Computed values

| Crystal | Symmetry | Theory | Volume [Å³ per atom] |
|---|---|---|---|
| SnPt$_{3}$Rb$_{2}$Te$_{6}$ | R-3m | vdW-DF-cx | 31.3 |
| Ca2TiGeO6 | P21/c | DFT (r2SCAN) | 10.7 |